At the r2SCAN+U level, CoGa2TiO6 in No. 15 shows a volume of 11.0 Å3/atom.

At the r2SCAN+rVV10 level, Bi2IrVTe6 in P-1 shows a ΔEf of -0.29 eV per atom.

According to r2SCAN meta-GGA, SrYO2 in No. 11 has a volume of 18.4 Å3/atom.

According to r2SCAN meta-GGA, La5PbSi2O in I4/mcm has a computed band gap Eg of 0.00 eV.

According to r2SCAN meta-GGA, WCu3 in No. 2 has a volume of 12.8 Å3/atom.

According to r2SCAN meta-GGA, BaMnGe in No. 129 has a ΔEf of -0.54 eV per atom.

According to r2SCAN meta-GGA, SrMoSiO6 in P1 has a D_calc of 4.03 g/cm3, a ΔE vs. competing phases of 50 meV per atom and an E_coh of 6.04 eV per atom.

At the r2SCAN+rVV10 level, ErH2(BH4) in No. 2 shows a D_calc of 4.53 g/cm3 and a ΔE vs. competing phases of 52 meV per atom.

According to r2SCAN meta-GGA, HfTaFe6 in P-6m2 has a K0 of 178 GPa.

According to r2SCANh, GeTcO4 in Cmmm has a computed minimum direct energy gap of 2.42 eV, a D_calc of 6.41 g/cm3 and a ΔE vs. competing phases of 29 meV per atom.

According to r2SCAN meta-GGA, Sr4O2(SO4)S in P1 has a computed minimum direct energy gap of 3.07 eV.

According to r2SCAN+U, MgZn4Fe2O8 in No. 160 has a computed minimum direct energy gap of 0.78 eV.

According to r2SCAN+U, Lu2Cu2O7 in Fd-3m has a ΔEf of -1.94 eV per atom.

At the r2SCAN meta-GGA level, Ti2Mo3Al5 in Cmmm shows a D_calc of 5.57 g/cm3, a ΔE vs. competing phases of 160 meV per atom, an E_coh of 4.65 eV per atom and a total density of states (TDOS) at EF of 0.64 per eV per atom.

According to r2SCAN meta-GGA, Sc4MgSi2 in No. 123 has a D_calc of 3.05 g/cm3, a ΔE vs. competing phases of 190 meV per atom, an E_coh of 4.32 eV per atom and a total density of states (TDOS) at EF of 0.52 per eV per atom.

At the HSE06 hybrid DFT level, NiCoO3 in No. 146 shows a net spin moment of 0.20 μB/atom.